DFT results

- CuAu-ordered Ga0.5Al0.5N (P-4m2, No. 115): MACE-MPA-0+D3(BJ) (machine-learned potential) total energy with respect to the Pmn21 structure 6.37 meV/atom
- chalcopyrite AgGaS2 (I-42d): DFT-PBEsol total energy with respect to the Pmn21 structure -95.68 meV/atom